| compound | space group | case | method | formation enthalpy [eV] |
|---|---|---|---|---|
| rhombohedral Sc4RhPt2Pd | R-3m, #166 | neutral Sc antisite on the Pd site, 32-atom cell, from the pure elements | MACE-MPA-0 (machine-learned potential) | 1.98 |
| CrAu5 | Cmmm | neutral Cr-on-Au antisite (site 2 of 3), 24-atom cell, Au-rich | MACE-MPA-0 (machine-learned potential) | 0.45 |